Cd4HgS3Te2 (R3m) was studied in HSE06, where its conduction-band effective mass equals 0.10 m_0.
Experimentally, Mn3Pt (Pm-3m) has an ordered moment of 3 μB (cubic, for Mn, 77 K). L12 Mn3Pt was studied in r2SCAN, where its density of states within about 0.2 eV of the Fermi energy equals 0.770 states/eV per atom, its Fermi-surface average of vF equals 3.263 10⁵ m/s, its spin polarization ratio near the Fermi energy equals -56.77 % and its maximum local spin moment equals 4.039 μ_B.
Within r2SCAN, CsAgBr2 (R-3m) (remark: without LO-TO splitting) is found to have a highest phonon wavenumber at q = 0 (without LO–TO splitting) of 118 1/cm.
Within r2SCAN+SOC, TaVGe2Si2 (Amm2) is found to have a mean atomic volume of 14.5 A^3/atom.
RbK2ReO4 (I-4) (at p = 10 GPa) was studied in r2SCAN, where its mean atomic volume equals 15.8 A^3/atom.
CoIr3Sb4TeSe3 (R3) was studied in HSE06, where its density equals 10.28 g/cc, its nearest-neighbor distance averaged over all atoms equals 2.558 Å, its lattice constant a equals 8.826 Å, its lattice parameter c equals 10.69 Å, its mean Ir–neighbor distance (6 nearest neighbors) equals 2.591 Å and its mean Co–neighbor distance (6 nearest neighbors) equals 2.551 Å.
Within PBEsol, Ba2Se2S (Cmc21) is found to have a mean atomic volume of 30.3 A^3/atom.
Mg3O2Se (Immm) was studied in SevenNet-0 (machine-learned potential), where its mean atomic volume equals 13.7 A^3/atom.
Within r2SCAN, GaAl4N5 (Imm2) is found to have a mean atomic volume of 10.6 A^3/atom.
When unstrained Bi2Ti4O11 (monoclinic, C2/c) is measured, the optical gap is 3.24 eV (powder, UV-Vis diffuse reflectance). beta-Bi2Ti4O11 ((001)-plane biaxial strain: +1%) was studied in DD-r2SCANH, where its computed bandgap energy equals 3.88 eV.
Cd4ZnSe5 (I-4m2) was studied in HSE06, where its computed bandgap energy equals 1.61 eV.
Within PET-MAD-S 1.6+D3(BJ) (machine-learned potential), HgZnSTe (I212121) (+0.75% uniaxial strain along [001]) is found to have a lattice thermal conductivity at 300 K, averaged over x, y and z of 1.346 W m-1 K-1 and an orientation-averaged phonon thermal conductivity at 300 K for isotopically pure material of 1.357 W m-1 K-1.
CsRbHgTe (F-43m) was studied in HSE06, where its lattice constant a equals 8.899 Å, its density equals 5.152 g/cc and its nearest-neighbor distance averaged over all atoms equals 3.853 Å.
TiRu2Ge (P4/mmm) was studied in r2SCAN, where its formation energy equals -0.69 eV per atom.
BeZnSeTe (Pmm2) (+1% uniaxial strain along [001]) was studied in r2SCAN, where its distance from zinc to the furthest atom in its first coordination sphere equals 2.599 Å and its average transverse strain equals -0.326 %.
Within MS2, CsAg2RhF6 (R-3) (remark: doubtful) is found to have a direction-averaged hole mass mh (harmonic mean) of 6.582 m_0.
WTlOBr4 (C2/m) ((100)-plane biaxial strain: +0.8%) was studied in rVV10 (remark: without LO-TO splitting), where its highest phonon wavenumber at q = 0 (without LO–TO splitting) equals 420 1/cm.
Within rev-vdW-DF2, Cd3HgZn3S7 (R3m) is found to have a computed Eg (direct) of 0.581 eV.
PbZn4Te3Se2 (C2/m) was studied in PBEsol (remark: without LO-TO splitting), where its highest phonon wavenumber at q = 0 (without LO–TO splitting) equals 167 1/cm.
Ti2MoAl (Ama2) was studied in r2SCAN, where its density equals 5.678 g/cc, its nearest-neighbor distance averaged over all atoms equals 2.539 Å, its lattice constant a equals 5.119 Å, its unit-cell parameter b equals 7.117 Å, its lattice parameter c equals 7.021 Å and its mean distance d_avg of the 14 nearest atoms from the Ti site equals 2.932 Å.
Within GFN1-xTB (tight binding), Ge3Si (Pmma) ((010)-plane biaxial strain: -3%) (remark: without LO-TO splitting) is found to have a highest phonon wavenumber at q = 0 (without LO–TO splitting) of 348 1/cm.
SrAgSb (P63/mmc) was studied in SevenNet-0+D3(BJ) (machine-learned potential), where its formation energy equals -0.74 eV per atom.
Within r2SCAN+D3(BJ)-ATM, CsSrH2F (P4/mmm) is found to have a mean atomic volume of 22.1 A^3/atom.
Hf2CrMn3 (R-3m) (uniaxial [1-100] strain of +1.5%) was studied in PBEsol, where its lowest optical phonon frequency at Γ (imaginary shown as negative) equals 143.7 1/cm.